Within optB88-vdW//r2SCAN+rVV10, the reaction SiMe3(NEt2) → SiMe3* + NEt2* (SiMe3(NEt2) = (diethylamino)trimethylsilane) on a-HfO₂ (6.7 OH/nm²) (A = 1.19 nm² per cell) (remark: not checked against measurements; a product has no bond to the surface, and might desorb; one patch of a glass that a learned potential made) is found to have a reaction energy with the products still adsorbed, referenced to the separated reactants of -0.68 eV. the reaction Mo(C2H5)F4* → MoF4* + C2H5* on Mo(110) was studied in optB88-vdW//rev-vdW-DF2 (remark: this method puts whole depositions too far uphill), where its ΔE_r (each adsorbed species calculated separately) equals -0.72 eV.